DFT results

Formula	System	Method	Remark	Result
amorphous SiO2 with 4.1 F per nm²	etch step (*O)SiF3 + CF2(g) → SiF3-CF2-*O (CF2 inserting into the Si-O back bond; once the site has reacted with 2 HF), at a site with one Si that starts bonded to F at 1.56, F at 1.57, F at 1.57 and O at 1.60 Å, whose 1.60 Å bond breaks, 1.45 nm² cell	rev-vdW-DF2//r2SCAN+rVV10	not checked against measurements; one patch of a glass that a learned potential made; one site of one small amorphous model; the surface is metastable, as it has a lower form	adsorption energy before reaction (negative if bound) -0.24 eV; reaction energy (from the separated reactants to the product) -0.41 eV
clean Ge(001)-(2×1)	reaction PH2C(CH3)3(g) → PHC(CH3)3* + H* (dissociative adsorption) at neighbouring atoms of two dimers in one row (bare Ge and bare Ge), periodic surface cell, 2.56 nm²	r2SCAN+rVV10	not checked against measurements	adsorption energy before reaction (negative if bound) -1.55 eV; reaction energy (from the separated reactants to the product) -1.47 eV
(0001) surface of β-Si3N4 covered with NH2 (6.0 nm⁻²) and NH (6.0 nm⁻²)	reaction N-Zr(C5H5)(NH2)(NMe2)* + NH3 → N-Zr(C5H5)(NH2)2* + HNMe2 (co-reactant's ligand exchange; following N-H* + ZrCp(NMe2)3 → N-Zr(C5H5)(NMe2)2* + HNMe2 and then N-Zr(C5H5)(NMe2)2* + NH3 → N-Zr(C5H5)(NH2)(NMe2)* + HNMe2; the grafted Zr is bonded to one NH of the surface), slab area 1.50 nm² per cell	rev-vdW-DF2//r2SCAN+rVV10	not checked against measurements	adsorption energy before reaction (negative if bound) -0.37 eV; reaction energy (from the separated reactants to the separated products) 0.34 eV; reaction energy (from the separated reactants to the separated products, at the best site found) 0.20 eV; reaction energy (from the separated reactants to the adsorbed products, before desorption) 0.18 eV; desorption energy of the gaseous product 0.16 eV
Si(111)-(2×2) in the adatom/rest-atom reconstruction, adsorbate-free	etch step CCl4(g) → CCl3 (on 1 Si) + Cl (on 1 Si) (CCl4 breaking its C-Cl bond), 1.54 nm^2 surface supercell	rev-vdW-DF2//r2SCAN+rVV10	not checked against measurements	adsorption energy before reaction (negative if bound) -0.60 eV; reaction energy (from the separated reactants to the product) -3.40 eV